Simulation summary

Calculations on CH2CCHC(CH2)O adsorbed on Al/Cu-terminated η2-CuAl(001) (axes b < c < a) with rev-vdW-DF2 yield a net Bader charge on the adsorbate of -2.46 e, a work function change on adsorption (one adsorbate per 1.23 nm²) of -0.08 eV and a highest harmonic wavenumber of the adsorbate of 3096 cm-1.

Calculations on SiMe3(NMe2) adsorbed on β-Si3N4(0001) with 6.0 Cl and 6.0 NH per nm² (adsorbed without dissociation, 0.67/nm²) with r2SCAN+rVV10 yield a net Bader charge on the adsorbate of 0.01 e and a vacuum level shift on adsorption of -0.08 eV.

Calculations on the Ni(PF3)4 adsorbate on the NiAl(110) slab with mixed Al–Ni termination and a pre-existing adlayer of 4.9 C2H5 units per nm² (surface cell area 1.64 nm²) with rev-vdW-DF2 yield a net Bader charge on the adsorbate of -0.04 e, a work function change on adsorption of -0.01 eV and a highest harmonic wavenumber of the adsorbate of 897 cm-1.

Calculations on EtSH adsorbed on fluorinated monoclinic ZrO2(001), with 7.5 bridging F per nm² (adsorbed without dissociation, 0.93/nm²) with r2SCAN+rVV10 yield a net Bader charge on the adsorbate of 0.12 e and a vacuum level shift on adsorption of -0.59 eV.

With rev-vdW-DF2, we obtain for CCCHCCF2 adsorbed on θ-CuAl2(101) (Al/Cu-terminated) a net Bader charge on the adsorbate of -3.32 e, a work function change on adsorption (one adsorbate per 1.41 nm²) of 0.02 eV and a highest harmonic wavenumber of the adsorbate of 3044 cm-1.

Calculations on Ir(hfac)(CO) adsorbed on Ir(100) (hfac: hexafluoroacetylacetonate) with rev-vdW-DF2 (remark: a bond is so stretched that an adsorbate may be little more than its pieces) yield a net Bader charge on the adsorbate of -0.94 e, a work function change on adsorption (one adsorbate per 1.86 nm²) of 0.14 eV and a highest harmonic wavenumber of the adsorbate of 3085 cm-1.

With rev-vdW-DF2, we obtain for an atom of iodine bound to the silicon-terminated (111) face of CoSi2 already covered with 1.8 PF3 units per square nanometer (surface cell area 1.12 nm²) a net Bader charge on the adsorbate of -0.24 e, a work function change on adsorption of -0.18 eV and a highest harmonic wavenumber of the adsorbate of 115 cm-1.

With r2SCAN+rVV10, we obtain for PH3 on hydroxylated MgO(111) with a bridging-OH density of 13.1 per nm² (adsorbed without dissociation, 1.09/nm²) a net Bader charge on the adsorbate of 0.01 e and a vacuum level shift on adsorption of 0.03 eV.

Calculations on TiI4(ads) on TiN(111) with NH termination, one NH on every next nitrogen lattice site (adsorbed without dissociation, 1.08/nm²) with r2SCAN+rVV10 (remark: an idealized termination) yield a net Bader charge on the adsorbate of -0.58 e, a work function change on adsorption of 2.58 eV and a magnitude of the adsorbate's Hirshfeld spin moment of 0.77 μB.

Calculations on SiH2CH3 adsorbed on Si-terminated MnP-type RhSi(011) (axes b < a < c) precovered with 4.4 CH2CHCH2 per nm² (surface cell area 1.58 nm²) with rev-vdW-DF2 yield a net Bader charge on the adsorbate of 0.29 e, a work function change on adsorption of -0.07 eV and a highest harmonic wavenumber of the adsorbate of 3027 cm-1.

Calculations on acetic acid adsorbed on bare anatase TiO2(001) (coverage 0.78 per nm², intact) with r2SCAN+rVV10 (remark: the real surface's reconstruction is left out; the surface is metastable, as it has a lower form; at best metastable, as a reacted form is lower in r2SCAN+rVV10; a bond of the surface opens) yield a net Bader charge on the adsorbate of 0.07 e and a vacuum level shift on adsorption of 0.27 eV.

With r2SCAN+rVV10, we obtain for atomic N adsorbed on fluorinated bixbyite Y2O3(111), with 9.3 F per nm² (θ = 0.52 nm⁻²) (remark: one of several forms of this termination; a bond of the surface opens) a net Bader charge on the adsorbate of -0.71 e, a vacuum level shift on adsorption of 0.07 eV and a magnitude of the adsorbate's Hirshfeld spin moment of 0.50 μB.